Computed values

reaction Ni(dmap)* → Ni(CH3N(CH2)CH2CH(CH3)O)* + H* on Ni-terminated δ-Ni2Si(100) (axes b < a < c), dmap: 1-dimethylamino-2-propoxide by harmonic transition-state theory on rev-vdW-DF2 (remark: this method missed its lab check on barriers; the barrier may be too low, as DFT didn't follow the whole path) -> 200 °C forward rate constant, log10(k/s⁻¹) 2.8, 300 °C forward rate constant, log10(k/s⁻¹) 4.7, 400 °C forward rate constant, log10(k/s⁻¹) 6.0, lg(k<sub>rev</sub>/s⁻¹) at 300 °C, site-normalised, unit coverages 8.0
gas-phase dissociative ionization e⁻ + CoMe(CO)4 → Co(CO)4⁺ + CH3 + 2 e⁻ by r²SCAN-D4//ωB97X-D3(BJ) (remark: not checked against measurements; the double hybrid and the other functionals disagree; a ground state's spin is unsure) -> thermodynamic threshold (T = 0 K) 9.77 eV
the reaction SiH2SiH2* → 2 SiH2* on Si-terminated NbSi2(10-12) by r²SCAN+rVV10//rev-vdW-DF2 (remark: the same calculation in rev-vdW-DF2 missed its lab check; an adsorbate has partly split) -> forward barrier E<sub>a</sub>,fwd, referenced to the adsorbed reactant 0.29 eV
TiAl<sub>3</sub> (space group I4/mmm, no. 139), free-standing [001] NW (diameter 0.61 nm), D022 structure, 16 atoms per repeat, as Al12Ti4 by RPBE on rescaled r²SCAN geometries (remark: partly reconstructed from the ideal cut) -> Fermi-level DOS per atom 0.534 states/(eV atom)
amorphous indium-zinc oxide (2:1 In:Zn), In atom (bonded to 5 O; 4.00 Å from the defect) at an O vacancy holding one H (charge +1; as H on metal; the missing O was bonded to 3 In and 1 Zn; nearest metals Zn at 2.2 Å, In at 2.2 Å, In at 2.3 Å, In at 2.3 Å and Zn at 3.4 Å) by r²SCAN (remark: such values missed their lab check, which had only other elements; a learned potential made the glass) -> ¹¹⁵In quadrupolar coupling constant C_Q -83 MHz, asymmetry parameter η of the electric field gradient tensor 0.53
amorphous SiO<sub>2</sub> surface bearing 4.1 OH groups per nm², bis(cyclopentadienyl)dimethylhafnium adsorbed on a full inhibitor layer of butylphosphonic acid (bound by BuPO3H2 + OH* → PC4H10O3* + H2O; 3.4 per nm²), cell footprint 1.45 nm² by r²SCAN+rVV10 (remark: one patch of a glass that a learned potential made; the slab has a lower form) -> shortest hydrogen–oxygen distance, from the molecule to an inhibitor 2.42 Å, Δz of the precursor's Hf from the undisturbed layer's top heavy atom, positive above it 0.5 Å, Q<sub>Bader</sub>(adsorbate) 0.02 e
the gas-phase dissociative ionization e⁻ + GeCl(NMe2)2 → GeCl(NMe2) + NMe2⁺ + 2 e⁻ by ωB97M-V//ωB97X-D3(BJ) (remark: not checked against measurements; a ground state's spin is unsure; the ion is taken intact, though it has a lower isomer) -> thermodynamic threshold (T = 0 K) 9.68 eV
amorphous Al2O3 with 7.2 OH per nm², reaction [C2H5O]* + Mo(CO)6 → [C2H5O]Mo(CO)5* + CO at a full inhibitor layer of ethanol (bound by EtOH + OH* → C2H5O* + H2O; 5.4 per nm²), less one molecule per cell,, 1.11 nm² cell, gas at 10 Pa by transition-state theory on optB88-vdW//r²SCAN+rVV10 (remark: not checked against measurements; one patch of a glass that a learned potential made; the slab has a lower form; with estimated vibrations) -> Arrhenius activation energy referenced to the adsorbed state at 250 °C 1.82 eV, log10 of the rate constant from the adsorbed state in s⁻¹ at 250 °C -4.5, lg(k<sub>rev</sub>/s⁻¹), T = 250 °C 7.5, log10 of the probability of reaction per gas-surface collision at 250 °C -13.7
isolated neutral V–Sr atom pair, zero of energy at infinitely separated atoms, lowest electronic state obtained by scalar-relativistic CCSD(T) (remark: not checked against measurements) -> pair interaction energy at an interatomic distance of 0.35 Å 4148.3 eV, pair interaction energy at an interatomic distance of 0.4 Å 2841.0 eV, pair interaction energy at an interatomic distance of 0.45 Å 2018.4 eV, pair interaction energy at an interatomic distance of 0.5 Å 1484.8 eV, pair interaction energy at an interatomic distance of 0.6 Å 857.0 eV, pair interaction energy at an interatomic distance of 0.7 Å 516.9 eV
polar dissociation of an isolated Se(SiH<sub>3</sub>)Cl molecule to SeCl⁻ and SiH<sub>3</sub>⁺ by electron impact by r²SCAN-D4//ωB97X-D3(BJ) (remark: not checked against measurements) -> thermodynamic threshold (T = 0 K) 8.85 eV
gaseous AsCl3, name: arsenic trichloride by r²SCAN-D4//ωB97X-D3(BJ) (remark: this method's mean absolute error is over its lab check's limit) -> IE_v 10.54 eV
NH<sub>2</sub>/NH-terminated amorphous Si<sub>3</sub>N<sub>4</sub> (4.3 NH<sub>2</sub>/nm², 4.3 NH/nm²), reaction RuO4 → RuO4* (in which the surface's Si-N bond parts) at a full inhibitor layer of butyltrihydroxysilane (bound by Si(nBu)(OH)3 + NH2* → SiC4H11O3* + NH3; 3.4 per nm²), less one molecule per cell,, in-plane cell area 1.16 nm², pressure of the gas 10 Pa by transition-state theory on rev-vdW-DF2//r²SCAN+rVV10 (remark: not checked against measurements; a structure isn't fully relaxed; from a constrained structure, not a true saddle; its edge-sharing tetrahedra may be unusually reactive; one patch of a glass that a learned potential made; other bonds change too; the final products' energy is unknown; the reference layer relaxed to a lower form; the slab has a lower form; with estimated vibrations) -> log10 of the site-normalized net reaction rate in s⁻¹ at 150 °C, with competing channels neglected -45.2, log10 of the site-normalized net reaction rate in s⁻¹ at 250 °C, with competing channels neglected -36.4, log10 of the site-normalized net reaction rate in s⁻¹ at 350 °C, with competing channels neglected -30.4
gas-phase dissociation Ni(EtCp)(OH) → Ni(OH) + EtCp by ωB97M-V//ωB97X-D3(BJ) (remark: not checked against measurements) -> bond cleavage energy at 0 K 3.40 eV
amorphous Ga<sub>2</sub>O<sub>3</sub>, O atom (bonded to 3 Ga; 2.94 Å from the defect) at an O vacancy (charge 0; the missing O was bonded to 3 Ga; nearest metals Ga at 1.5 Å, Ga at 1.6 Å, Ga at 2.5 Å, Ga at 3.3 Å and Ga at 3.3 Å) by r²SCAN (remark: not checked against measurements; a learned potential made the glass; with the core hole its sign may differ) -> initial-state O 1s core-level binding energy shift relative to the O average in the defect-free film 0.18 eV, O 1s BE shift (initial state only, same atom, defective minus pristine) -0.20 eV
wurtzite GaN with 25% Ca and 25% Zr on the cation sublattice, fully relaxed, single Ga<sub>24</sub>Ca<sub>12</sub>Zr<sub>12</sub>N<sub>48</sub> SQS, single domain by r²SCAN+rVV10 (remark: not checked against measurements) -> piezoelectric coefficient e<sub>33</sub> 2.29 C/m2, piezoelectric coefficient e<sub>31</sub> -0.52 C/m2, piezoelectric coefficient e<sub>15</sub> -0.26 C/m2, e<sub>31</sub>,f -2.24 C/m2
AlZr<sub>3</sub> (space group Pm-3m, no. 221), off-center substitutional Cl at the Al site by LAK + defect scattering theory (remark: not checked against measurements) -> Δρ<sub>0</sub>/c in the dilute limit 22.8 μΩ cm per at.%